Within r2SCAN ΔSCF on r2SCAN+rVV10 geometries, a surface Hf atom (bonded to 6 O, and to Br of the adsorbate; 1.3 Å below the adsorbate-free surface's top heavy atom; one of 2 alike) beside reacted Br2 (split into Br (on Hf) and Br (on O)) on bare monoclinic-phase HfO2 (-111) substrate (coverage 0.76 per nm²) (remark: its lab check passed, but had no case like this; other products may be lower; less sure for a transition metal in a compound) is found to have a ΔBE(Hf 4f7/2) vs. the substrate peak of 0.10 eV, a Hf 4f7/2 initial-state shift vs. the substrate line of 0.10 eV and a screening component of the substrate-referenced hafnium 4f7/2 binding-energy shift of 0.00 eV.